Calculations on migration of Bi atoms through the bulk copper lattice with RPBE (remark: the same calculation in r2SCAN missed its lab check) yield an activation energy including any defect formation of 1.26 eV.
With DFT-PBEsol, we obtain for diffusion of Si along the Σ11 (113)[1-10] symmetric tilt GB in fcc Al (remark: the same calculation in r2SCAN missed its lab check) an activation energy including any defect formation (along [1-10]) of 0.96 eV, an activation energy including any defect formation (along [33-2]) of 1.29 eV, an activation energy in the easiest direction minus the bulk's of -0.32 eV and an activation energy in the easiest direction minus the bulk's, plus the segregation energy of -0.43 eV.